Simulation summary

PET-MAD-S 1.6 (machine-learned potential) run on Li4SrBi2 in R-3m finished: heat of formation = -0.8 eV/atom
HSE06 hybrid DFT run on TaIrNi4 in No. 216 finished: heat of formation = -0.2 eV/atom
DFT (PBEsol) run on Ba2MgAu in No. 160 finished: heat of formation = -0.4 eV/atom
PET-OMAD-S+D3(BJ) (machine-learned potential) run on TaMoReSe6 in No. 8 finished: heat of formation = -0.6 eV/atom
DFT (PBEsol) run on CaZn3RuO6 in No. 167 finished: heat of formation = -1.4 eV/atom
SevenNet-0 (machine-learned potential) run on Mo5Ir4Ni in No. 123 finished: heat of formation = -0.3 eV/atom
DFT-LDA run on Pb4SnS5 in No. 12 (remark: doubtful: it includes the strain energy of another functional's geometry) finished: heat of formation = -0.6 eV/atom
HSE06 hybrid DFT run on Ti2CoNiPt4Al4 in Cm (remark: doubtful: it includes the strain energy of another functional's geometry) finished: heat of formation = -0.8 eV/atom